bare TiN(100), surface Ti atom (bonded to 5 N, and to In of the adsorbate; 0.1 Å below the adsorbate-free surface's top heavy atom) beside the adsorbed product of the step InMe3 → InMe2* + Me*, coverage 0.86 per nm² by RPBE ΔSCF on r2SCAN+rVV10 geometries (remark: its lab check passed, but had no case like this; its calibration, in a metal, may not carry over; the product may have lower forms) → E_B(Ti 2p3/2) (E_F = 0, calibrated to one experimental line) 454.72 eV
the reaction SiFI* → SiF* + I* on Si/Ti-terminated Ti5Si3(0001) by RPBE//rev-vdW-DF2 (remark: not checked against measurements; the program warned about an electronic state) → surface reaction energy ΔE, each adsorbate in its own cell -0.87 eV
SnF4(001) surface, reaction Sn* + 4 F* + CH3COOH(g) → Sn vacancy + SnF3(CH3COO)(g) + HF(g) at a top Sn atom (originally bonded to 6 F), 1.65 nm² supercell by ωB97M-V//r2SCAN+rVV10 (remark: r2SCAN+rVV10 missed its lab check on which materials etch) → ΔE_overall per atom removed 3.99 eV
CHC adsorbate on Al/Cu-terminated θ-phase CuAl2(101) by optB88-vdW//rev-vdW-DF2 (remark: the same calculation in rev-vdW-DF2 missed its lab check) → formation energy w.r.t. CH4(g) + H2(g) 3.37 eV
hydroxylated monoclinic ZrO2(-111), with 4.5 bridging OH per nm², Cl atom (bonded to Si; accepting an H bond from O) of intact adsorbed SiCl4, coverage 0.75 per nm² by r2SCAN+rVV10 (remark: partly dissociated, with a bond stretched by over 18%; a bond of the surface opens) → d(Cl–Si) 2.19 Å, d(H···A) of the H-bond accepted from O 2.05 Å, height above the topmost non-hydrogen atom of the adsorbate-free surface 1.4 Å
rutile TiO2 (P42/mnm), Mg on Ti's site next to a vacancy of O, charge -1, spin 1/2, about C1 symmetry, nucleus: Mg with 5 O at 1.95 to 2.04 Å, part of the defect, 3.38 Å from the atom with the most spin by PBEsol on HSE06 geometries (remark: the isotropic part lacks core polarization) → isotropic part of the ²⁵Mg hyperfine tensor -0.01 MHz, axial component b of the ²⁵Mg hyperfine tensor (A_∥ = A_iso + 2b) -0.05 MHz
t-phase Hf0.5Zr0.5O2 (space group P42/nmc) with 6.25 cation% Al and 6.25 cation% P, fully relaxed, single Hf14Zr14Al2P2O64 SQS by DFT-LDA (remark: not checked against measurements; the tetragonal cell is distorted, and is tetragonal only on average) → pseudocubic short-axis length 4.988 Å, b_pc (a_pc ≤ b_pc ≤ c_pc) 5.018 Å, max(a_pc, b_pc, c_pc) 5.132 Å
AlH3(N(CH3)3) adsorbate on Rh(111) predosed with 9.9 F per square nanometre, supercell area of 1.01 nm² by rev-vdW-DF2 (remark: this method missed its lab check on clean surfaces; an adsorbed state may be short-lived; it may split as it lands) → ΔE_ads (negative for stable adsorption) -3.58 eV, change in adsorption energy relative to the clean surface (positive = weaker binding) 0.44 eV